Calculated properties

When a neutral F vacancy defect in K2IrF6 (P-3m1) (27-atom cell, μi = μi(pure element)) is calculated with PBEsol, the formation enthalpy is 3.9 eV. We ran HSE06 on the (010) surface of Ag2PdF4 (P21/c) (8.7 Å film) and found that its electron affinity (EA) is 4.0 eV. We ran HSE06 on a neutral O vacancy (site 1 of 4) in Mg7CuO8 (P4/mmm) (64-atom cell) and found that its N(E) within ~0.4 eV of EF is 0.050 states/eV per atom. When the (110) surface of Ta3Mo (Imma) (thickness t = 7.9 Å) is calculated with r²SCAN, the ⟨dNN⟩ is 2.659 Å, the height difference between the highest and lowest nuclei in the film is 6.448 Å and the minimum interatomic distance is 2.545 Å. We ran PBEsol on neutral Rh on the Cu site in ScRhCu4 (F-43m) (24 atoms per supercell) and found that its N(E) within ~0.4 eV of EF is 0.567 states/eV per atom. When the (10-11) surface of Ag4Cu (R-3m) (thickness t = 9.8 Å) is calculated with EAM (force field), the γ_surf is 1.1 J/m^2. We ran r²SCAN on the (100) surface of Mg2AgGaSe4 (I-42m) (thickness t = 8.9 Å) and found that its γ_surf is 0.8 J/m^2. When the (100) surface of AuCu2Zn (I-4m2) (7.5 Å film) is calculated with HSEsol, the work function is 4.5 eV.